HSE06 ΔSCF on r²SCAN geometries predicts that a Zn atom (neighbours O at 1.89, 1.96, 1.97 and 2.10 Å; nearest metal Zn at 2.88 Å) in non-crystalline In–Ga–Zn oxide with [In]:[Ga]:[Zn] = 1:3:6 (quenched sample no. 8, free of defects) (remark: not checked against measurements; a learned potential made the glass) has a core-level Zn 2p binding-energy shift (relative to its element's mean in the defect-free film) of -0.53 eV.
HSE06 ΔSCF on r²SCAN geometries predicts that the nearest metal to an H on metal at interstitial H (charge -1) in amorphous Ga-Zn oxide (Ga:Zn = 1:5) (remark: not checked against measurements; a learned potential made the glass; without the cell's charged background, about 0.2 eV higher per unit of positive charge; some sites include a lasting rearrangement of the glass; most sites probably have a lower form) has a core-level Zn 2p binding-energy shift (relative to its element's mean in the defect-free film, mean over 26 sites where that is Zn) of -0.01 eV, a core-level Zn 2p binding-energy shift (relative to its element's mean in the defect-free film, lowest of 26 sites where that is Zn) of -0.52 eV, a core-level Zn 2p binding-energy shift (relative to its element's mean in the defect-free film, highest of 26 sites where that is Zn) of 0.45 eV, a core-level Zn 2p binding-energy shift (relative to its element's mean in the defect-free film, mean over the 23 sites where it's bonded to 3 O and 1 H) of 0.04 eV and a core-level Zn 2p binding-energy shift (relative to its element's mean in the defect-free film, mean over the 3 sites where it's bonded to 4 O and 1 H) of -0.38 eV.
LAK ΔSCF on r²SCAN geometries predicts that a Zn atom (neighbours O at 1.92, 1.96 and 1.97 Å; H at 1.64 Å; nearest metal Zn at 2.71 Å; 1.64 Å from the defect) at interstitial H (charge -1; as H on metal; nearest metals Zn at 1.6 Å, In at 1.9 Å, Zn at 2.2 Å, In at 3.2 Å and In at 3.2 Å) in amorphous In-Zn oxide (In:Zn = 1:1) (remark: not checked against measurements; a learned potential made the glass; usually not the lowest form at this charge; without the cell's charged background, about 0.2 eV higher per unit of positive charge) has a core-level Zn 2p binding-energy shift (relative to its element's mean in the defect-free film) of 0.00 eV.
LAK ΔSCF on r²SCAN geometries predicts that a Zn atom (neighbours O at 1.90, 1.93 and 1.94 Å; H at 1.62 Å; nearest metal Zn at 3.05 Å; 1.62 Å from the defect) at an O vacancy holding two H (charge 0; as two H on metals; the missing O was bonded to 2 In, 1 Ga and 1 Zn; nearest metals Zn at 2.1 Å, In at 2.2 Å, Ga at 2.3 Å, In at 2.4 Å and In at 3.3 Å) in non-crystalline In–Ga–Zn oxide with [In]:[Ga]:[Zn] = 1:2:1 (remark: not checked against measurements; a learned potential made the glass) has a core-level Zn 2p binding-energy shift (relative to its element's mean in the defect-free film) of -0.44 eV.
PBEsol ΔSCF on HSE06 geometries predicts that a Zn atom (bonded to 4 O at 1.96 to 2.02 Å; 2.5 Å from the defect's centre; 3.9 Å into the amorphous InGaZnO4 from the interface) at an O vacancy with added H (charge +3; 1.6 Å into the amorphous InGaZnO4 from the interface) in a stack of a-Al2O3/a-InGaZnO4 stack (remark: atoms' shifts narrowly missed their lab check; one small model of the interface; includes a wider rearrangement of the stack; an unsure alignment; atoms move off their sites; the passivant doesn't stay bonded at the defect) has a core-level Zn 2p binding-energy shift (relative to the mean line inside the amorphous InGaZnO4 without the defect) of 1.02 eV, an initial-state part of the Zn 2p shift (relative to the mean line inside the amorphous InGaZnO4 without the defect) of 1.00 eV and a final-state (screening) part of the Zn 2p shift (relative to the mean line inside the amorphous InGaZnO4 without the defect) of 0.02 eV.
r²SCAN ΔSCF gives a Zn atom (with a share of the trapped electrons; neighbours O at 1.91 and 2.03 Å; nearest metal Zn at 2.34 Å; 2.6 Å from the defect) at interstitial H (charge -1; as a hydroxyl; nearest metals Zn at 2.3 Å, Zn at 2.3 Å, Zn at 2.6 Å, In at 2.6 Å and In at 2.6 Å) in amorphous InZnO_x (In/Zn = 1/5) (remark: not checked against measurements; a learned potential made the glass; metals trap two of the electrons, and in HSE06 such forms are almost never as stable as charge +1; without the cell's charged background, about 0.2 eV higher per unit of positive charge) a core-level Zn 2p binding-energy shift (relative to its element's mean in the defect-free film) of 0.66 eV.
HSE06 ΔSCF on r²SCAN geometries predicts that a defect pair of Zn incorporated on the Ga sublattice and a vacancy on the As sublattice in zinc-blende gallium arsenide (F-43m) (charge 0, atom: Zn with 3 As at 2.38 Å, part of the defect) (remark: such values missed their lab check, which had only other elements; one k-point can split like atoms by about 0.3 eV) has a core-level Zn 2p binding-energy shift (relative to Zn on Ga's site at charge -1) of 0.81 eV.
r²SCAN ΔSCF predicts that a Zn atom (neighbours O at 1.91, 1.93 and 2.00 Å; H at 1.75 Å; nearest metal Zn at 2.82 Å; 1.75 Å from the defect) at an O vacancy holding one H (charge -1; as H on metal; the missing O was bonded to 1 In and 3 Zn; nearest metals Zn at 1.7 Å, Zn at 1.9 Å, Zn at 2.0 Å, In at 2.4 Å and Zn at 3.6 Å) in non-crystalline In–Ga–Zn oxide with [In]:[Ga]:[Zn] = 1:1:4 (remark: not checked against measurements; a learned potential made the glass; it may ionize in a larger cell; metals trap two of the electrons, and in HSE06 such forms are almost never as stable as charge +1; includes a lasting rearrangement of the glass; without the cell's charged background, about 0.2 eV higher per unit of positive charge) has a core-level Zn 2p binding-energy shift (relative to its element's mean in the defect-free film) of 0.16 eV.
HSE06 ΔSCF on r²SCAN geometries predicts that a Zn atom (with a share of the trapped electrons; neighbours O at 1.95, 2.04 and 2.11 Å; nearest metal In at 2.71 Å; 4.38 Å from the defect) at an O vacancy holding one H (charge -1; as H on metal; the missing O was bonded to 2 In and 1 Ga; nearest metals Ga at 2.0 Å, In at 2.4 Å, In at 2.4 Å, Zn at 3.1 Å and Ga at 3.1 Å) in amorphous In-Ga-Zn oxide (In:Ga:Zn = 2:1:3) (remark: not checked against measurements; a learned potential made the glass; it may ionize in a larger cell; metals trap two of the electrons, and in HSE06 such forms are almost never as stable as charge +1; includes a lasting rearrangement of the glass; without the cell's charged background, about 0.2 eV higher per unit of positive charge) has a core-level Zn 2p binding-energy shift (relative to its element's mean in the defect-free film) of -0.11 eV.
HSE06 ΔSCF on r²SCAN geometries gives a Zn atom (neighbours O at 2.03, 2.05, 2.07, 2.29 and 2.31 Å; H at 1.69 Å; nearest metal Zn at 2.77 Å; 1.69 Å from the defect) at an O vacancy holding one H (charge -1; as H on metal; the missing O was bonded to 1 In, 2 Ga and 1 Zn; nearest metals Ga at 1.8 Å, In at 1.9 Å, Ga at 2.3 Å, Zn at 2.3 Å and Ga at 3.5 Å) in non-crystalline In–Ga–Zn oxide with [In]:[Ga]:[Zn] = 3:2:1 (remark: not checked against measurements; a learned potential made the glass; metals trap two of the electrons, and in HSE06 such forms are almost never as stable as charge +1; without the cell's charged background, about 0.2 eV higher per unit of positive charge) a core-level Zn 2p binding-energy shift (relative to its element's mean in the defect-free film) of -0.11 eV.
PBEsol ΔSCF on HSE06 geometries gives a Zn atom (bonded to 3 O at 1.86 to 1.91 Å; 3.0 Å from the defect's centre; 1.6 Å into the amorphous InGaZn4O7 from the interface) at an O vacancy with added S (charge +6; 0.9 Å into the amorphous Al2O3 from the interface) in a stack of amorphous Al2O3 on amorphous InGaZn4O7 (remark: atoms' shifts narrowly missed their lab check; one small model of the interface; includes a wider rearrangement of the stack; an unsure alignment; atoms move off their sites; the passivant doesn't stay bonded at the defect) a core-level Zn 2p binding-energy shift (relative to the mean line inside the amorphous InGaZn4O7 without the defect) of 1.55 eV, an initial-state part of the Zn 2p shift (relative to the mean line inside the amorphous InGaZn4O7 without the defect) of 1.75 eV and a final-state (screening) part of the Zn 2p shift (relative to the mean line inside the amorphous InGaZn4O7 without the defect) of -0.20 eV.
LAK ΔSCF on r²SCAN geometries predicts that a Zn atom (neighbours O at 1.84, 1.85 and 1.99 Å; nearest metal Ga at 2.96 Å; 2.58 Å from the defect) at an O vacancy (charge +2; the missing O was bonded to 2 Ga and 1 Zn; nearest metals Zn at 2.6 Å, Ga at 2.9 Å, Ga at 3.0 Å, Zn at 3.1 Å and Zn at 3.2 Å) in amorphous In-Ga-Zn oxide (In:Ga:Zn = 1:1:2) (remark: not checked against measurements; a learned potential made the glass; includes a lasting rearrangement of the glass; without the cell's charged background, about 0.2 eV higher per unit of positive charge) has a core-level Zn 2p binding-energy shift (relative to its element's mean in the defect-free film) of 0.62 eV.